First-principles data

GGA-PBE run on NaLi3Cl4 (space group Pm-3m) finished: density = 2.05 g/cm³, energy above competing phases = 51 meV/atom, cohesive energy = 3.27 eV/atom
r²SCAN run on LuPaRh2 (space group P21/m, No. 11) finished: density = 12.34 g/cm³, energy above competing phases = -39 meV/atom, cohesive energy = 6.34 eV/atom, states at Fermi level = 0.67 per eV per atom
GGA-PBE run on TbPd2Si2 (space group I4/mmm) finished: density = 8.23 g/cm³, energy above competing phases = -86 meV/atom, states at Fermi level = 0.46 per eV per atom
r²SCAN run on SrIr2Cu3 (space group Cmmm, No. 65) finished: density = 11.19 g/cm³, cohesive energy = 4.76 eV/atom, states at Fermi level = 0.44 per eV per atom
r²SCAN run on HfCo3B (space group Pm-3m, No. 221), NM calculation finished: density = 10.89 g/cm³, cohesive energy = 5.64 eV/atom, states at Fermi level = 0.09 per eV per atom
r²SCAN run on VIrP (space group Pnma, No. 62) finished: density = 11.23 g/cm³, cohesive energy = 5.87 eV/atom
r2SCAN+rVV10 run on Cs2Ag2F5 (space group P4/mmm) finished: density = 5.54 g/cm³, energy above competing phases = 20 meV/atom, cohesive energy = 3.46 eV/atom, states at Fermi level = 0.29 per eV per atom
r²SCAN run on kravtsovite (PdAg2S) finished: density = 8.47 g/cm³, energy above competing phases = 38 meV/atom, cohesive energy = 3.39 eV/atom, states at Fermi level = 0.10 per eV per atom
GGA-PBE run on InBF4 (space group I41/a, No. 88) finished: density = 3.39 g/cm³, energy above competing phases = 9 meV/atom, cohesive energy = 4.75 eV/atom
GGA-PBE run on NaBa3N (space group P63/mmc, No. 194) finished: density = 3.44 g/cm³, energy above competing phases = -28 meV/atom, cohesive energy = 2.71 eV/atom, states at Fermi level = 0.77 per eV per atom
GGA-PBE run on Ba3Au2As2 (space group Immm, No. 71) finished: density = 7.26 g/cm³, energy above competing phases = 48 meV/atom, cohesive energy = 3.45 eV/atom, states at Fermi level = 0.08 per eV per atom
r2SCAN+rVV10 run on CBr3F (space group Pnma) finished: density = 3.56 g/cm³, energy above competing phases = 198 meV/atom, cohesive energy = 2.92 eV/atom
r²SCAN run on TiFeGe (space group Pnma, No. 62) finished: density = 6.83 g/cm³, cohesive energy = 4.92 eV/atom, states at Fermi level = 0.249 per eV per atom
r²SCAN run on RhV2O6 (space group P42/mnm) finished: density = 5.58 g/cm³, energy above competing phases = 20 meV/atom, cohesive energy = 5.63 eV/atom, states at Fermi level = 0.28 per eV per atom
r2SCAN+rVV10 run on GePN3 (space group C2/c, No. 15) finished: density = 4.81 g/cm³, cohesive energy = 4.69 eV/atom
r²SCAN run on BaCu2O4 (space group Fmmm, No. 69) finished: density = 4.98 g/cm³, cohesive energy = 4.47 eV/atom
r²SCAN run on Hf2Zr2Cu3 (space group P6/mmm) finished: density = 9.95 g/cm³, cohesive energy = 5.17 eV/atom, states at Fermi level = 1.003 per eV per atom
r2SCAN+rVV10 run on BiTeCl (space group P-3m1, No. 164) finished: density = 6.22 g/cm³, cohesive energy = 2.83 eV/atom
r2SCAN+rVV10 run on CsBaBi (space group P4/nmm) finished: density = 4.93 g/cm³, energy above competing phases = 49 meV/atom, cohesive energy = 2.74 eV/atom
r²SCAN run on K2LaIO6 (space group P-31c, No. 163) finished: density = 4.04 g/cm³, energy above competing phases = 64 meV/atom, cohesive energy = 4.19 eV/atom
r2SCAN+U run on CsSrI3 (space group Imma, No. 74), NM calculation finished: density = 3.89 g/cm³ [lab value: CsSrI3 (Cmcm): density 4.25 g/cm³ (single crystal, Eu-doped)]
r2SCAN+U+rVV10 run on TiCl3 (space group C2/c, No. 15) finished: density = 2.88 g/cm³, energy above competing phases = 59 meV/atom [lab value: TiCl3 (phase not stated): density 2.66 g/cm³ (298 K)]
r²SCAN run on Li2AuIn (space group F-43m, No. 216) finished: density = 7.96 g/cm³, energy above competing phases = -38 meV/atom, cohesive energy = 2.77 eV/atom, states at Fermi level = 0.29 per eV per atom
r²SCAN run on Mn6Pd3Pt7 (space group Pm-3m, No. 221) finished: density = 14.06 g/cm³, energy above competing phases = 64 meV/atom, cohesive energy = 5.00 eV/atom, states at Fermi level = 0.40 per eV per atom
r²SCAN run on double perovskite Sr2YbRuO6 finished: density = 6.76 g/cm³, energy above competing phases = -37 meV/atom, cohesive energy = 5.54 eV/atom
r²SCAN run on ThOF2 (space group P21/m, No. 11) finished: density = 7.54 g/cm³, cohesive energy = 6.93 eV/atom [lab value: ThOF2 (phase not stated): density 9.1 g/cm³]
r²SCAN run on URhSi (space group Pnma, No. 62) finished: density = 11.31 g/cm³, energy above competing phases = 14 meV/atom, cohesive energy = 5.99 eV/atom, states at Fermi level = 0.72 per eV per atom
r2SCAN+U run on K2MnVCl6 (space group Fm-3m, No. 225) finished: density = 2.63 g/cm³
r2SCAN+rVV10 run on Rb2Sc2SnSe5 (space group P21/m) finished: density = 4.18 g/cm³, energy above competing phases = 36 meV/atom, cohesive energy = 4.26 eV/atom
r2SCAN+U run on Mg3CoO4 (space group Pm-3m, No. 221) finished: density = 4.33 g/cm³, energy above competing phases = -3 meV/atom
r²SCAN run on K6VSbTe3 (space group P63mc) finished: density = 2.97 g/cm³, cohesive energy = 2.70 eV/atom
r²SCAN run on NaGaBr2F2 (space group Cmcm) finished: density = 3.64 g/cm³, energy above competing phases = 53 meV/atom, cohesive energy = 3.46 eV/atom